Computed values

formula & system & method & remark & mean O K-edge absorption onset over 35 sites (cross-section threshold 0.25 Mb, 1 eV broadening, calibrated to the measured ZnO peak) [eV] & onset energy E_onset of the O K absorption edge at 0.25 Mb (smallest of 35 site values, 1 eV broadening, calibrated against the measured ZnO peak) [eV] & 35-site maximum of the O K-shell photoabsorption threshold Eth (0.25 Mb crossing, 1 eV smearing, calibrated to the experimental ZnO peak position) [eV] & O K-edge onset std. dev. (1σ, 35 sites) [eV] & O K-edge absorption onset averaged over the 4 sites bonded to 2 In and 1 Zn (0.25 Mb threshold, 1 eV broadening, calibrated to the measured ZnO peak) [eV] & O K-edge absorption onset averaged over the 3 sites bonded to 2 In and 2 Zn (0.25 Mb threshold, 1 eV broadening, calibrated to the measured ZnO peak) [eV] \\
\hline
amorphous InZnO_x (In/Zn = 2/1) & O atom (of those within 4 Å) whose 1s level changes most at an O vacancy (charge +2) & LAK with a full core hole on r²SCAN geometries & such values missed their lab check; a learned potential made the glass; some sites aren't minima in HSE06; some sites include a lasting rearrangement of the glass & 531.17 & 530.43 & 531.85 & 0.29 & 531.08 & 531.22 \\